Simulation summary

[r²SCAN+rVV10] bare W(110), Co atom (in C5H5Co; bonded to 5 C, and to 4 W of the surface) of the adsorbed product of the step CoCp2 → Co(C5H5)* + C5H5*, coverage 0.88 per nm² (remark: the product may have lower forms): shortest bond length Co-C = 2.09 Å, longest bond length Co-C = 2.11 Å, shortest bond length Co-W (to the surface) = 2.37 Å, longest bond length Co-W (to the surface) = 2.84 Å, height above the adsorbate-free surface's top heavy atom = 1.8 Å
[r²SCAN+rVV10] bare Al(111), Co atom (in C12H10Co2O6; bonded to 5 C and Co, and to Al of the surface; one of 2 alike) of reacted dicobalt hexacarbonyl tert-butylacetylene (rearranged), coverage 0.91 per nm² (remark: other products may be lower): shortest bond length Co-C = 1.74 Å, longest bond length Co-C = 1.99 Å, bond length Co-Co = 2.40 Å, bond length Co-Al (to the surface) = 2.46 Å, height above the adsorbate-free surface's top heavy atom = 3.7 Å